rev-vdW-DF2 run on H2 adsorbed on the (111) face of rhodium with an existing adlayer of 2.5 acac/nm², 1.57 nm² cell, acac: acetylacetonate finished: shortest interfacial H–Rh bond, adsorbate H to surface Rh = 1.70 Å, H–H bond length in the adsorbate = 0.90 Å